{"compound": "gaseous HfHCl", "system": "name: chlorohydridohafnium", "method": "ωB97X-D3(BJ)", "distance between Hf and H [Å]": 1.851, "distance between Hf and Cl [Å]": 2.322, "angle subtended at Hf by Cl and H [°]": 135}